Calculated properties

Formula, System, Functional, Remark, N_contacts/A for N(film)–Mo(electrode) [per nm²], min. contact length (film N to electrode Mo) [angstrom], Mean interfacial bond length between film N and electrode Mo [angstrom], N_contacts/A for Al(film)–Mo(electrode) [per nm²], min. contact length (film Al to electrode Mo) [angstrom], Mean interfacial bond length between film Al and electrode Mo [angstrom]
a shorted capacitor of wurtzite Al0.67Sc0.33N (0001) between Mo(110) electrodes, "8 cation planes thick, ordered alloy with zigzag chains of the rarer cation, bcc Mo strained to fit the film, single domain, with Ti in place of the metal of the electrode's first plane at its top interface, polarized away from the top interface, at the interface that the polarization points toward", r²SCAN+rVV10, not checked against measurements, 1.2, 2.58, 2.58, 19.3, 2.74, 3.00